Calculated properties

compound  space group  functional  volume by the RPA [Å³ per atom]
MgCN2  R-3m  the RPA on the volume (on r²SCAN's orbitals)  10.86
CoVScB6  Pmma  the RPA on the volume (on r²SCAN's orbitals)  8.36